Simulation summary

With r²SCAN, we obtain for NiPtCu12 (P-1) a mean distance from Pt to its 12 nearest neighbours of 2.574 Å.

With r²SCAN, we obtain for Ni6Fe4CoPt (P1) a mean distance from Pt to its 12 nearest neighbours of 2.569 Å.